At the PBE0-D3(BJ)//ωB97X-D3(BJ) level, the gas-phase ion-pair formation e⁻ + As(OEt)3 → As(OEt)2⁺ + OEt⁻ + e⁻ (remark: not checked against measurements) shows a thermodynamic energy threshold E_thr at 0 K of 8.42 eV.
At the r2SCAN-D4//ωB97X-D3(BJ) level, the gas-phase dissociative ionization e⁻ + AlCl2(dmp) → AlCl2⁺ + dmp + 2 e⁻ (dmp: 3-dimethylaminopropyl) (remark: not checked against measurements) shows a thermodynamic energy threshold E_thr at 0 K of 12.40 eV.
At the ωB97M-V//ωB97X-D3(BJ) level, the gas-phase ion-pair formation e⁻ + CoCl2(OMe2) → CoCl2⁻ + Me2O⁺ + e⁻ (remark: not checked against measurements) shows a thermodynamic energy threshold E_thr at 0 K of 8.08 eV.
At the ωB97M-V//ωB97X-D3(BJ) level, the gas-phase dissociative ionization e⁻ + IrCp(PH3) → Ir(PH3) + Cp⁺ + 2 e⁻ (remark: not checked against measurements) shows a thermodynamic energy threshold E_thr at 0 K of 11.56 eV.
At the ωB97M-V//ωB97X-D3(BJ) level, dissociative electron attachment to gas-phase AsH₂Br yielding AsH₂⁻ + Br (remark: not checked against measurements) shows a thermodynamic energy threshold E_thr at 0 K of 1.33 eV.
At the B2GP-PLYP-D3(BJ)//ωB97X-D3(BJ) level, the gas-phase dissociative ionization e⁻ + BiMe → Bi + CH3⁺ + 2 e⁻ (remark: not checked against measurements) shows a thermodynamic energy threshold E_thr at 0 K of 11.51 eV.
According to PBE0-D3(BJ)//ωB97X-D3(BJ), the ionizing collision of an electron with a free SnS₂ molecule producing SnS + S⁺ + 2e (remark: not checked against measurements) has a thermodynamic energy threshold E_thr at 0 K of 12.85 eV.
At the CCSD(T)//ωB97X-D3(BJ) level, the gas-phase dissociative electron attachment e⁻ + ZnMe2 → ZnMe⁻ + CH3 (remark: not checked against measurements) shows a thermodynamic energy threshold E_thr at 0 K of 2.38 eV.